| Crystal | Space group | Case | Functional | Remark | Result |
|---|---|---|---|---|---|
| clean CoSi$_2$(111) (Si-Co-Si trilayer at the surface) after uptake of 12.8 S/nm² | - | removal of one surface atom as SiS(g), 1.10 nm^2 surface supercell | r²SCAN+rVV10 | not checked against measurements; a rebuilt layer, which a real surface needn't reach; an upper bound | ΔE$_{rem}$ (minimum over sites found, any ligands supplied by the surface) 3.08 eV |
| monoclinic gallium(III) oxide | - | Cl$_{O}$-Ca$_{Ga}$, defect charge +1, electron spin 1/2, O site with 3 O–Ga bonds averaging 1.91 Å and Ga site with 6 Ga–O bonds averaging 2.00 Å, symmetry approx. C1 | HSE06 | - | total net spin on calcium atoms 0.00 electrons; total net spin on chlorine atoms 0.00 electrons; total net spin on gallium atoms -0.01 electrons; total net spin on oxygen atoms 1.02 electrons |
| gaseous SiOCl2 | - | name: dichlorooxosilicon | binary-encounter-Bethe (BEB) theory on G0W0 levels//ωB97X-D3(BJ) | this method missed its lab check | maximum total electron-impact ionization cross section 10.5 Å² |
| Ir(Me-amd)(CO)2 adsorbed on Ir(111) precovered with 11.2 Al per nm² | - | 1.61 nm² cell, Me-amd: N,N'-dimethylacetamidinate | rev-vdW-DF2 | the surface itself rearranges; an adsorbed state may be short-lived; the search may have missed a lower arrangement of the layer | shortest Ir–Al bond length between adsorbate and surface 2.61 angstrom; shortest N–Al bond length between adsorbate and surface 1.96 angstrom; longest C-N bond length in the adsorbate 1.50 angstrom; longest Ir-C bond length in the adsorbate 2.35 angstrom; internal C-C bond length of the adsorbate 1.52 angstrom; carbon–oxygen bond length in the adsorbate 1.16 angstrom |
| interstitial H in amorphous In-Ga-Zn oxide (In:Ga:Zn = 5:1:3) | - | mean over samples | HSE06 (relaxed in HSE06) + transition-state theory with r²SCAN prefactors | a learned potential made the glass; the activation energy is too high, to judge by measurements | log10 D$_{eff}$ [cm²/s] (T = 100 °C, E$_F$ = CBM, trapping at q = -1) -19.0; log10 D$_{eff}$ [cm²/s] (T = 200 °C, E$_F$ = CBM, trapping at q = -1) -15.2; log10 D$_{eff}$ [cm²/s] (T = 300 °C, E$_F$ = CBM, trapping at q = -1) -12.8 |
| ferroelectric orthorhombic hafnia | - | N$_{O}$-Mg$_{Hf}$, charge +2, at a 3-fold site of O, C1 symmetry, atom: the defect's N, with 2 O, 1 Mg and 1 Hf as neighbours | r²SCAN | - | highest local vibrational mode (LVM) frequency with only this atom allowed to move 916 cm-1; single-atom vibrational frequency along the axis of intermediate stiffness with all other atoms frozen 733 cm-1; Einstein-oscillator wavenumber ν̃_E for one atom vibrating along its axis of smallest force constant in an otherwise rigid lattice 376 cm-1 |
| α-cristobalite SiO2(101) with 4.9 single silanols per nm² | - | band of the symmetric C-H stretch of CH3 bonded to Si (3 modes per cell) at the reacting site before the step O-SiMe3* + Al2Me6 → O-Al2Me5* + SiMe4 (earlier: SiMe3(NMe2) binds at O-H and loses NMe2 as HNMe2), 1.6 nm² cell | PBEsol | not checked against measurements; rough, from few k-points | I$_{IR}$ per cell (in-plane, x + y) 6.3 km/mol |
| post-reaction complex of the ligand exchange SnCl$_4$ + Ga(CH$_3$)$_3$ → Sn(CH$_3$)Cl$_3$ + Ga(CH$_3$)$_2$Cl in the gas phase | - | singlet state | ωB97X-D3(BJ) | - | Ga–Cl separation for the bond created by the reaction 2.27 angstrom; Ga-Cl Mayer bond order (bond formed by the reaction) 0.70 |
| the gas-phase dissociative electron attachment e⁻ + MnCp(CO)2(PF3) → MnCp(CO)(PF3)⁻ + CO | - | - | B2GP-PLYP-D3(BJ)//ωB97X-D3(BJ) | not checked against measurements; the double hybrid and the other functionals disagree; spin-contaminated | E$_{th}$ (thermochemical, 0 K) 1.98 eV |
| 5-coordinated surface site of ScF$_3$ (100) | - | reaction Sc* + 3 F* + 2 NMe3(g) → Sc vacancy + ScF3(NMe3)2(g) at a top Sc atom (originally bonded to 5 F), 1.62 nm^2 surface supercell | ωB97M-V//r²SCAN+rVV10 | not checked against measurements; includes a rearrangement of the surface; the vacancy's form may be peculiar to r2SCAN+rVV10 | net reaction energy per atom removed 2.52 eV |
| cubic yttria | Ia-3, No. 206 | N$_{O}$-N$_{O}$, charge +3, C1 symmetry, local vibrational mode: the only one, mainly a stretch of N-N | r²SCAN | its lab check passed, but had no case like this | Δω$_{harm}$ (¹⁴N → ¹⁵N at both defect N sites) -63.6 cm-1 |
| rutile GeO$_2$:H (P42/mnm) with H_O on 1.04% of O sites, 7.5×10²⁰ cm⁻³ | - | periodic dopants in charge state q = 0, undoped lattice parameters from r2SCAN, w/o SOC | TASK on r²SCAN geometries | the same calculation in HSE06 missed its lab check | rigid-band blue shift of the absorption edge of the undoped host at the same electron density 0.992 eV; optical mass m$_{opt}$ of the unperturbed host bands filled to the same electron concentration 0.427 m₀; unscreened plasma energy of the undoped host in the rigid-band approximation at the same electron concentration 1.55 eV |
| BOC(CH$_3$)(CHC(CH$_3$)(O))* → acac* + B* on the Rh(100) surface | - | acac: acetylacetonate | r²SCAN+rVV10//rev-vdW-DF2 | the same calculation in rev-vdW-DF2 missed its lab check | transition-state energy relative to the adsorbed reactant 1.12 eV |
| Ti5Si3 | P63/mcm | H trapped at a vacancy of Ti, the lowest of the inequivalent Ti sites, H next to 5 Ti | r²SCAN | - | closest H-Ti contact 2.02 angstrom; distance from H to the nearest occupied ideal Ti lattice site 2.02 angstrom; H displacement from the center of the nearest Ti vacancy 2.5 angstrom |
| the aqueous cleavage of the Si-O bond of SiF3-OSi(OH)3 (a cluster model of SiO2) by F⁻ | - | 4 further explicit waters, etchant at 1 mol/L, associative path | ωB97M-V/C-PCM//B3LYP-D4 | this method missed its lab check | maximum Gibbs energy rise from the reactants or any minimum to a later transition state at 25 °C 46.6 kJ/mol; log10 of the Eyring rate constant per bond (s⁻¹) at 25 °C and 1 M etchant 4.6 |
| orthorhombic zirconium disilicide | Cmcm, No. 63 | interstitial Sn (Sn$_{i}$) diffusion, lattice parameters ordered b > a > c | r²SCAN | - | Bader charge on Sn at the saddle point -0.02 e; magnetic moment of Sn at the transition state 0 μB; relaxation volume at the saddle point 27.4 Å³; nearest tin-zirconium distance at the transition state 2.72 angstrom; nearest tin-silicon distance at the transition state 2.83 angstrom |
| YAG (YAG) | - | Co$_{Y}$ | r²SCAN with HSE06 band edges | the carriers may be the host's own; a charge may not be stable; a further charge may be stable; this method missed its lab check | highest stable charge state 2 e |
| diamond cubic Si | Fd-3m | Bi on Si's site next to interstitial Si, charge 0, spin 1/2, about Cs symmetry, nucleus: Si with 4 Si at 2.29 to 2.45 Å and 1 Bi at 3.06 Å, part of the defect, 3.06 Å from the atom with the most spin | DD-PBE0 on HSE06 geometries | - | atomic spin population (Voronoi partitioning) 0.054 electrons |
| gas-phase reaction PtCl4 → PtCl3 + Cl | - | - | a collision-limit estimate on CCSD(T)//PBE0-D3(BJ) | not checked against measurements; a large T1 diagnostic; the program warned about an electronic state | log10 k$_∞$ (s⁻¹), upper bound, 200 °C -0.6; log10 k$_∞$ (s⁻¹), upper bound, 300 °C 2.5; log10 k$_∞$ (s⁻¹), upper bound, 400 °C 4.6 |
| AlN(10-10) with one NH$_2$ on each surface Al atom and one H on each surface N atom | - | F atom (in F5W; bonded to W; accepting 2 H bonds from N; one of 4 alike) of reacted WF6 (split into F5H2NW (with NH2 from the slab, on N) and F (on Al)), 1.08 nm⁻² coverage | PBEsol ΔSCF on r²SCAN+rVV10 geometries | not checked against measurements; other products may be lower | F 1s XPS chemical shift referenced to the F atom bonded to W in the free WF$_6$ molecule -4.17 eV |
| bond-breaking step (CH3)2NNH2* → CH3N(CH2)NH2* + H* on iodine-precovered molybdenum (110), 5.3 I nm⁻² | - | surface cell area 1.12 nm² | harmonic transition-state theory on rev-vdW-DF2 | this method missed its lab check on clean surfaces' barriers; the barrier may be too high, as the path starts above the reactants' lowest state; may be too fast, as any rise to the separated fragments isn't counted | log10 of the forward rate constant in s⁻¹ at 200 °C 4.2; log10 of the forward rate constant in s⁻¹ at 300 °C 5.5; log10 of the forward rate constant in s⁻¹ at 400 °C 6.5 |
| monoclinic zirconium dioxide | P2$_1$/c, No. 14 | N$_{i}$, spin state with total moment 0 μB for defect charge -1 and 1 μB for defect charge -2 | HISS | a lower electronic state was found; one charge is never the lowest (negative U); from an extrapolated curve; such values missed their lab check | relaxation energy in charge state -2, from the equilibrium geometry of charge state -1 3.56 eV |
| amorphous-phase HfAl$_2$O$_5$ | - | one Kr atom, at one cell's bottleneck, in a ring of 4 Al, 2 Hf and 6 O atoms, centred 1.14 Å from the nearest atom of the undisturbed glass, closest contact Kr to O 2.47 Å | PBE0-D3(BJ) on r²SCAN+rVV10 geometries | not checked against measurements; a learned potential made the glass; bonds of the glass change; one of the path's saddles is unconfirmed, so the barrier may be too low; a lower path may be missing | activation energy of permeability (peak of the lowest-barrier path across the glass, gas-phase reference) 6.61 eV; E$_{TS}$ − E$_{min}$ for diffusion (TS: highest point of the easiest path through the glass, min: lowest-energy site) 4.03 eV |
| In-Ga-Zn oxide (amorphous, 2:2:1 metal atomic ratio) | - | metal atom (of those within 4 Å) whose 1s level changes most at interstitial H (charge +1) | LAK ΔSCF on r²SCAN geometries | not checked against measurements; a learned potential made the glass; some sites include a lasting rearrangement of the glass | site-to-site variation (1σ) in the Zn 2p core-level shift across the 11 sites where the atom in question is Zn 0.33 eV |
| C-doped antipolar Pbca Hf$_{0.5}$Zr$_{0.5}$O$_2$ (1.56% of anion sites) with charge-compensating vacancies on 1.56% of the O sites | - | zero stress, one Hf$_{16}$Zr$_{16}$CO$_{62}$ special quasirandom structure (SQS) | LDA | not checked against measurements | energy difference from the polar Pca2_1 phase, E − E(Pca2_1) -12.1 meV per formula unit |
| (0001) face of bare cobalt | - | ordered monolayer of the phosphonic acid C12H11O3P (R-PO(OH)2 → RPO3H* + ½ H2, R = biphenyl-4-yl), 3.17 × 10¹⁴ molecules/cm², 1 per cell | rev-vdW-DF2 | - | mean count of surface attachment bonds 3 per molecule; bond length ⟨r(O_mol–Co_surf)⟩ 2.12 angstrom |
| polar o-Hf$_{0.5}$Zr$_{0.5}$O$_2$ co-doped on the cation sublattice with Y (3.12%) and P (3.12%) | - | fully relaxed, one Hf$_{15}$Zr$_{15}$YPO$_{64}$ SQS, lowest unconstrained polarization switching pathway found for 32 f.u. | r²SCAN+rVV10 | - | cell volume per cation at the saddle point 33.68 Å³; calculated electronic band gap (at the transition state) 4.3 eV |
| zinc-blende Si$_{0.5}$Ge$_{0.5}$ | - | Fe$_{Si}$, atomically ordered alloy, global-minimum geometry for each charge state q | DD-r²SCAN | not checked against measurements | isotropic elastic dipole in charge state -1 with the Fermi level at the VBM (positive for lattice expansion) 1.8 eV |
| zinc-blende InP | F-43m | Au on In's site, neutral, 2 unpaired electrons | HSE06 (partly with r²SCAN force constants) + T-matrix | not checked against measurements; leaves out scattering by the defect's spin or reorientation; from a small supercell, whose images affect the defect strongly | lowest phonon resonance frequency (sharp or broad resonance) in the scattering phase shifts 0.76 THz |
| initially bare TiN(100), after adding 8.4 O per nm² | - | one impact of a neutral 25 eV Ar atom, along the normal, straight-in line passing 1.91 Å from O (z = +0.2 Å) and 0.89 Å from N (z = −2.0 Å), z from the top, slab at 0 K, when the projectile feels its largest force | r²SCAN | not checked against measurements; one trajectory, not a mean | potential energy relative to the slab at rest and the projectile at infinity 14.59 eV |
| wurtzite GaN | P63mc | Fe on Ga's site next to interstitial H, net spin 5 μB at charge +1 and 4 μB at charge 0, in a metastable form at charge 0 | HISS | a lower electronic state was found; such values missed their lab check | vertical optical emission energy, conduction band to defect, charge +1 before capture 1.44 eV; vertical photoionization energy for electron emission from charge state 0 3.23 eV; vertical emission energy for radiative capture of a hole by the defect in charge state 0 0.83 eV; vertical hole photoionization energy of the defect in charge state +1 2.62 eV |
| amorphous gallium zinc oxide with an atomic Ga:Zn ratio of 1:2 | - | O atom (neighbours Ga at 1.91 Å (which has 4 O), Zn at 1.97 Å (4 O), Zn at 2.09 Å (4 O), Zn at 2.21 Å (4 O)), defect-free quenched configuration #5, spectral broadening 1 eV, measured ZnO peak used as the energy calibration standard | LAK with a full core hole on r²SCAN geometries | such values missed their lab check; a learned potential made the glass | O K-edge onset energy (σ = 0.25 Mb) 532.14 eV; O K-edge absorption centroid position in the 528–548 eV window 538.19 eV; energy position of peak 1 of 3 in the O K-edge X-ray absorption near-edge structure 534.5 eV; O K-edge photoabsorption peak location (no. 2 of 3) 537.2 eV; photon energy at the 3rd of 3 O K-edge absorption maxima 541.7 eV |